First-principles data

Ru(0001), with a full layer of H in fcc hollows, C atom (in C8H22N2Si; bonded to N and 3 C; C-N 1.48 Å, C-C 1.53 Å) of reacted SiH2(NHtBu)2 (turned into C8H23N2Si (with H from the slab, on Ru)), coverage 0.63 per nm²; PBEsol ΔSCF on r2SCAN+rVV10 geometries (remark: not checked against measurements; other products may be lower; the hole is probably overscreened in this small cell; a charge-transfer final state, so the main line may lie higher); core-level C 1s binding-energy shift (relative to C bonded to N and 3 C in gaseous SiH2(NHtBu)2, after adding the adsorbate-free surface's work function) 0.18 eV
HfAl2O5 (amorphous), one Ar atom, at one cell's lowest site, centred 0.64 Å from the nearest atom of the undisturbed glass, closest contact Ar to Al 2.63 Å; rev-vdW-DF2 on r2SCAN+rVV10 geometries (remark: not checked against measurements; a learned potential made the glass; bonds of the glass change); binding energy of the dissolved species in the host (free gas as zero, negative if bound) 1.39 eV